| Compound | Symmetry | Functional | Result |
|---|---|---|---|
| Sc6Ir7Ga16 | Fm-3m | DFT (r2SCAN) | density 9.63 g/cm³; decomposition energy (negative if stable) 58 meV atom⁻¹; cohesive energy 4.82 eV atom⁻¹; density of states at the Fermi level 0.52 per eV per atom |
| Ag2AuIn | I4/mmm | DFT (r2SCAN) | density 11.92 g/cm³; decomposition energy (negative if stable) 27 meV atom⁻¹; cohesive energy 3.00 eV atom⁻¹; density of states at the Fermi level 0.27 per eV per atom |
| orthorhombic O4 Sn1 Ti1 | Cmmm, #65 | r2SCAN+rVV10 | density 5.71 g/cm³; decomposition energy (negative if stable) 22 meV atom⁻¹; cohesive energy 5.94 eV atom⁻¹ |
| tetragonal Pb2 Pu1 | I41/amd, #141 | DFT (r2SCAN) | density 12.60 g/cm³; decomposition energy (negative if stable) 19 meV atom⁻¹; cohesive energy 3.33 eV atom⁻¹; density of states at the Fermi level 1.01 per eV per atom |
| hexagonal Ga1 Li4 Mg1 | P6/mmm, #191 | DFT (r2SCAN) | density 1.96 g/cm³; decomposition energy (negative if stable) 1 meV atom⁻¹; cohesive energy 1.99 eV atom⁻¹; density of states at the Fermi level 0.36 per eV per atom |
| HfNbPt6 | P63/mmc | DFT (r2SCAN) | density 18.86 g/cm³; decomposition energy (negative if stable) 28 meV atom⁻¹; cohesive energy 6.77 eV atom⁻¹; density of states at the Fermi level 0.42 per eV per atom |
| KSrBi2O6 | I-42m | DFT (r2SCAN) | density 7.09 g/cm³; decomposition energy (negative if stable) 16 meV atom⁻¹; cohesive energy 4.06 eV atom⁻¹; density of states at the Fermi level 0.09 per eV per atom |
| rhombohedral silver chromium diselenide | R3m, #160 | DFT (r2SCAN) | density 6.23 g/cm³; decomposition energy (negative if stable) -10 meV atom⁻¹; cohesive energy 3.43 eV atom⁻¹ |
| tetragonal In2 P1 Sb1 | I-42d, #122 | r2SCAN+rVV10 | density 5.34 g/cm³; decomposition energy (negative if stable) 24 meV atom⁻¹; cohesive energy 3.15 eV atom⁻¹ |
| trigonal rubidium indium molybdate | P-3m1, #164 | DFT (r2SCAN) | density 3.83 g/cm³; decomposition energy (negative if stable) 7 meV atom⁻¹; cohesive energy 5.23 eV atom⁻¹ |
| orthorhombic Sc4 Se6 Y1 | Cmcm, #63 | DFT (r2SCAN) | density 5.08 g/cm³; decomposition energy (negative if stable) 31 meV atom⁻¹; cohesive energy 5.17 eV atom⁻¹; density of states at the Fermi level 0.38 per eV per atom |
| monoclinic Al1 Ca1 O5 Ta1 | C2/c, #15 | DFT (r2SCAN) | density 5.41 g/cm³; decomposition energy (negative if stable) 7 meV atom⁻¹; cohesive energy 6.80 eV atom⁻¹ |